DFT results

Calculations on Si–O bond hydrolysis of the low-k SiCOH model cluster Si(OSiH3)2(CH3)-OSiH3 in liquid water (3 additional explicit water molecules, pure water, associative mechanism) with ωB97M-V/SMD//B3LYP-D4 (remark: this method missed its lab check) yield a Gibbs energy of activation at 25 °C taken as the largest increase from the reactants or any preceding minimum of 113.4 kJ/mol and a log10 of the per-bond transition state theory rate in s⁻¹ at 25 °C in pure H2O of -7.1. Calculations on one H2O molecule in Al3O3N in the amorphous state (lowest-energy interstitial site of one cell, centre 2 Å from the nearest pristine host atom, shortest contact with the host H···O 1.42 Å, static configuration) with r²SCAN+rVV10 (remark: a learned potential made the glass; bonds of the glass change; for the intact gas, which may also react with the glass) yield a molecular Bader charge of -0.12 e, an internuclear distance of the longest bond in the molecule of 1.029 angstrom, a largest single-atom displacement of the glass network of 0.39 angstrom and a ΔE_strain of the amorphous host of 1.19 eV. With LAK + Boltzmann transport with a constant mean free path, we obtain for LaNiIn in P-62m (r2SCAN structure) (remark: not checked against measurements) a relative resistivity change in a transverse magnetic field (orbital effect, averaged over three axes, B times mean free path of 100 T nm) of 2.5 %, a relative resistivity change in a transverse magnetic field (orbital effect, averaged over three axes, B times mean free path of 1000 T nm) of 64 %, a longitudinal orbital MR (three-axis average, field × mean free path = 100 T nm) of 1.3 % and a longitudinal orbital MR (three-axis average, field × mean free path = 1000 T nm) of 25 %. Calculations on the reaction O-H* + Ru(tmm)(CO)3 → O-Ru(CO)3(tmm·H)* (Ru(tmm)(CO)3 = tricarbonyl(trimethylenemethane)ruthenium) at a full inhibitor layer of 2,2,6,6-tetramethyl-3,5-heptanedione (enol) (bound by Hthd + OH* → C11H19O2* + H2O; 1.4 per nm²), less one molecule per cell, on amorphous SiO2 with 4.1 OH per nm² (1.45 nm² cell, gas at 10 Pa) with transition-state theory on rev-vdW-DF2//r²SCAN+rVV10 (remark: not checked against measurements; one patch of a glass that a learned potential made; the product can fall back, so it assumes a further step that takes 1 s; the slab has a lower form; with estimated vibrations) yield a common logarithm of the net per-site reaction rate in s⁻¹ at 150 °C, competition from other reactions ignored of -6.3, a common logarithm of the net per-site reaction rate in s⁻¹ at 250 °C, competition from other reactions ignored of -7.7 and a common logarithm of the net per-site reaction rate in s⁻¹ at 350 °C, competition from other reactions ignored of -8.8. With DFT-r2SCAN, we obtain for an O atom (bonded to 1 In, 1 Ga and 1 Zn; to 1 In, 1 Ga and 2 Zn without the defect; 1.49 Å from the defect) at an O vacancy holding one H (charge +1; as H on metal; the missing O was bonded to 2 In and 1 Ga; nearest metals Ga at 1.9 Å, In at 2.4 Å, In at 2.9 Å, Zn at 3.3 Å and Zn at 4.0 Å) in underdense amorphous InGaZnO4 of density 4.75 g/cm³ (remark: such values missed their lab check; a learned potential made the glass) a ¹⁷O QCC (C_Q) of 4.80 MHz and an electric-field-gradient (EFG) asymmetry η of 0.77. With PBEsol (partly with r²SCAN force constants) + T-matrix and Boltzmann transport, we obtain for a tantalum-on-boron substitution (Ta_B) in c-boron monophosphide (neutral charge state, spin moment 2 μ_B, defect density 1×10²⁰ cm⁻³, within the RTA at 300 K) (remark: the same calculation in r2SCAN missed its lab check; leaves out scattering by the defect's spin or reorientation; from a small supercell, whose images affect the defect strongly) a phonon frequency at 50% cumulative lattice thermal conductivity of 5.6 THz and a phonon mean free path ℓ at which the normalised accumulated κ is 50% of 81 nm. Calculations on Al on Ga's site next to F on N's site in wurtzite GaN in P63mc (in its lowest form at each charge) with DFT-HSE06 (remark: not checked against measurements) yield a formation energy change ΔE_form of the defect in charge state 0 for a -1.5% hydrostatic change in cell volume of 69 meV, a formation energy change ΔE_form of the defect in charge state 0 for a +1.5% hydrostatic change in cell volume of -75 meV, a change in defect formation energy at +2% biaxial strain in the (001) plane for charge state 0 of -24 meV, a strain-induced shift in formation energy for the lowest-energy defect orientation, uniaxial stress along [100], -1% strain, q = 0 of -95 meV and a strain-induced shift in formation energy for the lowest-energy defect orientation, uniaxial stress along [100], +1% strain, q = 0 of -41 meV. With DFT-r2SCAN, we obtain for cubic boron monoarsenide in F-43m (shear plane (111), shear direction [-1-12], remaining stresses zero) a volume strain ε_V under 21% applied shear strain of 1.0 %, a volume strain ε_V under 24.5% applied shear strain of 1.4 %, a volume strain ε_V under 25.8% applied shear strain of 1.7 %, a volume strain ε_V under 28% applied shear strain of 2.2 % and a volume strain ε_V under 31.5% applied shear strain of 3.7 %. With HISS, we obtain for an O vacancy near the interface of SiO2 on the polar faces of GaN (4.1 Å into the amorphous SiO2 from interface 2, the N face, (000-1), of GaN against SiO2, at a site bonded to 2 Si, Fermi level at the VBM of GaN, against O2 molecules) (remark: one site in one model; not checked against measurements) a defect formation energy in charge state +2 of 2.61 eV, a defect formation energy in charge state +1 of 4.19 eV and a defect formation energy in charge state 0 of 5.40 eV. With r²SCAN+rVV10, we obtain for atomic H adsorbed on bare Pd(111) (coverage 0.95 per nm²) a shortest interfacial H-Pd bond, adsorbate H to substrate Pd of 1.79 angstrom. Calculations on CH3CH2CH2 adsorbed on the W (110) facet with r²SCAN+rVV10//rev-vdW-DF2 (remark: the same calculation in rev-vdW-DF2 missed its lab check) yield a formation energy (reference species: CH4(g), H2(g)) of 0.82 eV. With B3LYP-D4/C-PCM with no outer waters, we obtain for [Ni(C2H3O3)(H2O)4]+ (solvent: water) (octahedral, triplet, ligand bound by 1 alcohol OH and 1 carboxyl O, protonated at coordinated alcohol O; ligand, in any protonation state: glycolate) an O-H bond distance (most positive H) of 0.971 angstrom, a zero-point energy (ZPE) of 408.0 kJ/mol and a coordination number of Ni of 6. Calculations on the reaction Rh(cod)(Cp)* → Rh(cyclo[CH2CH2CHCHCH2CHCHCH])(Cp)* + H* on Rh(111) precovered with 1.3 (Cp) per nm² (1.57 nm² cell, cod: 1,5-cyclooctadiene) with harmonic transition-state theory on r²SCAN+rVV10//rev-vdW-DF2 (remark: the same calculation in rev-vdW-DF2 missed its lab check on clean surfaces' barriers; the slab's lower magnetic state isn't used; may be too fast, as any rise to the separated fragments isn't counted) yield a log₁₀ of the forward rate constant k_f (s⁻¹) at 200 °C of 6.4, a log₁₀ of the forward rate constant k_f (s⁻¹) at 300 °C of 7.7 and a log₁₀ of the forward rate constant k_f (s⁻¹) at 400 °C of 8.5. Calculations on aqueous-phase hydrolysis by H2O of the Si–N bond of the SiO_xN_y model cluster Si(OSiH3)3-NHSiH3 (3 additional explicit water molecules, pure water, associative mechanism) with ωB97M-V/SMD//B3LYP-D4 (remark: this method missed its lab check; the change with temperature is unreliable; ωB97M-V's Si-N barriers are far below those from measured etch rates) yield a Gibbs energy of activation at 80 °C taken as the largest increase from the reactants or any preceding minimum of 92.5 kJ/mol, a log10 of the per-bond transition state theory rate in s⁻¹ at 80 °C in pure H2O of -0.8, a Gibbs energy of activation at 160 °C taken as the largest increase from the reactants or any preceding minimum of 109.4 kJ/mol and a log10 of the per-bond transition state theory rate in s⁻¹ at 160 °C in pure H2O of -0.2. With LC-ωPBE-D3(BJ)/SMD//B3LYP-D4, we obtain for the aqueous oxidation of the Ge-Si bond of Ge(OSiH3)3-SiH3 (a cluster model of SiGe under its native oxide) by H2O2 (3 further explicit waters, etchant at 1 mol/L, multistep oxidation) (remark: this method missed its lab check) a Gibbs free energy of the reactant complex relative to the separated reactants at 25 °C of 28.1 kJ/mol, a ΔG(IM1) vs. separated reactants (bond intact, 25 °C) of 73.1 kJ/mol, a Gibbs free energy of TS2 (Ge–Si bond cleavage) relative to the separated reactants at 25 °C of 94.9 kJ/mol, a ΔG of IM2 relative to isolated reactants at 25 °C (bond broken, vacated site empty) of 35.3 kJ/mol, a Gibbs energy of the third transition state relative to the separated reactants (Ge-O forms, O-O breaks and H transfer, 25 °C) of 98.6 kJ/mol and a relative Gibbs energy of the post-reaction complex (25 °C, separated reactants as zero) of -410.8 kJ/mol. With r²SCAN+rVV10 on rescaled r²SCAN geometries, we obtain for an interstitial oxygen atom (O_i) in orthorhombic dinickel silicide in Pnma (1 bar O2 atmosphere, in the absence of compound formation) (remark: not checked against measurements) a log10 of the equilibrium concentration of dissolved O in atoms per host atom at 100 °C of -4.8, a log10 of the equilibrium concentration of dissolved O in atoms per host atom at 400 °C of -4.8 and a log10 of the equilibrium concentration of dissolved O in atoms per host atom at 800 °C of -4.7. With ωB97M-V//ωB97X-D3(BJ), we obtain for the gas-phase dissociation iPr⁺ → C3H6⁺ + H (parent molecule: isopropyl radical) (remark: not checked against measurements) a 0 K dissociation energy of 3.74 eV. Calculations on a surface O atom (bonded to 2 Ti; level with the surface's top heavy atom; one of 6 alike) of clean anatase TiO2(101) surface with PBEsol ΔSCF on r²SCAN+rVV10 geometries yield a binding energy E_b of the oxygen 1s level with respect to the vacuum level on a scale anchored to one measured peak of 535.68 eV and a binding energy offset of the oxygen 1s photoemission peak from the substrate's own peak of 0.01 eV. With transition-state theory on CCSD(T)//PBE0-D3(BJ), we obtain for the gas-phase reaction Te(NEtMe)2 + H2O → Te(NEtMe)(OH) + HNEtMe (remark: not checked against measurements; the barrier from the reactants' complex may be much higher) a log10 of the effective first-order rate constant in s⁻¹ for 100 Pa of coreactant at 200 °C of -2.0, a log10 of the effective first-order rate constant in s⁻¹ for 100 Pa of coreactant at 300 °C of -1.2 and a log10 of the effective first-order rate constant in s⁻¹ for 100 Pa of coreactant at 400 °C of -0.7. With r²SCAN+rVV10//rev-vdW-DF2, we obtain for the reaction C2H5* → CH3CH* + H* on Si/Ti-terminated Ti5Si3(0001) (remark: the same calculation in rev-vdW-DF2 missed its lab check; run without spin, with rev-vdW-DF2's change with spin added; the program warned about an electronic state; the barrier may be too low, as DFT didn't follow the whole path) a barrier height from the adsorbed reactant to the transition state of 1.05 eV. Calculations on Al(C2H5)I(ads) → Al(C2H5)(ads) + I(ads) on Al-terminated Al3Ta(110) with optB88-vdW//rev-vdW-DF2 (remark: the same calculation in rev-vdW-DF2 missed its lab check; the saddle has no imaginary mode on a rigid slab; the top lies below the separated reactants or products) yield a barrier height from the adsorbed reactant to the transition state of 0.31 eV. With LAK on r²SCAN geometries, we obtain for an O atom (bonded to 2 In and 1 Zn; 3.30 Å from the defect) at interstitial H (charge +1; as a hydroxyl; nearest metals In at 2.6 Å, Zn at 2.6 Å, In at 2.6 Å, In at 2.6 Å and In at 2.7 Å) in amorphous InGaZnO_x (In/Ga/Zn molar ratio 5/1/3) (remark: such values missed their lab check; a learned potential made the glass) a ¹⁷O QCC (C_Q) of 3.85 MHz. Calculations on the reaction MoO2Cl2 → MoO2Cl* + Cl* at a full inhibitor layer of 1,2,4-triazole (bound by triazole → C2H3N3*; 2.6 per nm²), less one molecule per cell, on clean (110) facet of Mo (1.54 nm² supercell, gas pressure 10 Pa) with transition-state theory on rev-vdW-DF2//r²SCAN+rVV10 (remark: not checked against measurements; an upper limit; with estimated vibrations) yield a log10 of the reactive sticking probability at 400 °C of 0.0. Calculations on an yttrium-on-hafnium substitution (Y_Hf) in ferroelectric orthorhombic hafnium(IV) oxide (net magnetization 1 μB (q = 0), 0 μB (q = -1)) with DD-r²SCAN (remark: the same atoms are lower as another defect; from an extrapolated curve; such values missed their lab check) yield a Franck–Condon relaxation energy in charge state 0 after a vertical transition from charge state -1 of 1.11 eV and a Huang–Rhys factor for lattice relaxation after the charge-state change -1 → 0, evaluated in charge state 0 of 36. With RPBE//rev-vdW-DF2, we obtain for CCN adsorbed on the Al-terminated (110) surface of γ-TiAl (remark: the same calculation in rev-vdW-DF2 missed its lab check) a formation energy relative to CH4(g), NH3(g) and H2(g) of 3.56 eV. With ωB97X-D3(BJ), we obtain for gaseous W(CH3O)Cl4 a dipole moment μ of 4.36 D. With ωB97X-D3(BJ), we obtain for the product complex of the vapor-phase ligand redistribution RuF5 + SiH2Cl2 → RuClF4 + SiH2ClF (S = 3/2) an entropy change from the isolated reactants at 298 K and 1 bar of -156.1 J/(mol K), a sum of Hirshfeld charges on the atoms of the first reactant of -0.15 e and a net unpaired spin population on the atoms from the first reactant of 2.76. With DFT-r2SCAN, we obtain for v_Al migration in hexagonal AlTi2C in P63/mmc (self-diffusion) (remark: not checked against measurements; activation energies built on it missed their lab check) an E_m in the (001) plane of 0.87 eV. Calculations on an O vacancy with added H near the interface of amorphous Al2O3 on amorphous InGaZnO4 (1.6 Å into the amorphous InGaZnO4 from interface 2) with DFT-r2SCAN (remark: one site in one model; includes a wider rearrangement of the stack; a lower structure may be missing; the passivant doesn't stay bonded at the defect; an unsure charge correction; its depth differs with its charge; not checked against measurements) yield an E_bind (> 0 if bound) relative to interstitial H 4.7 Å into amorphous InGaZnO4, E_F at VBM (a-InGaZnO4) of -0.42 eV, an energy to release H to an interstitial site 4.7 Å into amorphous InGaZnO4, Fermi level at mid-gap of amorphous InGaZnO4 of -0.42 eV and a H dissociation energy to interstitial H 4.7 Å into a-InGaZnO4, E_F at the CBM of a-InGaZnO4 of -0.42 eV. With rev-vdW-DF2 with spin-orbit coupling, we obtain for an antiparallel bilayer of PtS2 midway between AbC AcB and AbC BaC stacking (sites lettered from the bottom, anions in capitals, doped by two symmetric gates, carriers at 300 K, atoms held fixed) (remark: not checked against measurements) an electronic free energy relative to AbC AcB stacking with 3×10¹³ holes per cm² of 25.60 meV per unit cell, an electronic free energy relative to AbC AcB stacking with 1×10¹³ holes per cm² of 24.99 meV per unit cell, an electronic free energy relative to AbC AcB stacking with 0.3×10¹³ holes per cm² of 24.70 meV per unit cell, an electronic free energy relative to AbC AcB stacking with no carriers of 24.56 meV per unit cell, an electronic free energy relative to AbC AcB stacking with 0.3×10¹³ electrons per cm² of 24.50 meV per unit cell and an electronic free energy relative to AbC AcB stacking with 1×10¹³ electrons per cm² of 24.34 meV per unit cell. Calculations on Y atom occupying the N lattice site of a freestanding h-BN single layer with DFT-HSE06 (remark: the electrons may not be bound; the same atoms are lower as another defect; the conduction band edge is a weakly bound state; such values missed their lab check) yield an E_c − ε(0/−) of 1.08 eV. Calculations on a free-standing (001) film of 8 cation layers cut from polar orthorhombic (Pca21) Hf0.5Zr0.5O2 (polar axis c, Hf and Zr in alternate planes, with 2 H2O taken up on each face and 1 × (H⁺ taken off on the positive face and H⁺ added on the negative face) per 26 Å² cell) with LDA on r²SCAN+rVV10 geometries (remark: not checked against measurements) yield a surface energy (mean of both faces, relative to the crystal and free H2O at 0 K) of -0.61 J/m^2, a relative energy ΔE taking the bulk m-phase (P21/c) and isolated H2O at 0 K as zero of -83.0 meV per cation and an E(parent bulk) − E(monoclinic P21/c bulk) of 43.9 meV per cation.